Calculated properties

DFT (r2SCAN) gives BaHg2F8 (space group I422) an n-type DOS effective mass of 37 m₀, an electron effective density of states (Nc) at 300 K of 5.7e+21 per cm³, an energy separation to the next conduction band of the same spin of 0.00 eV, a mdh* of 25 m₀, an effective DOS Nv (T = 300 K) of 3.1e+21 per cm³ and a VB1–VB2 splitting in the spin channel of the VBM of 0.00 eV.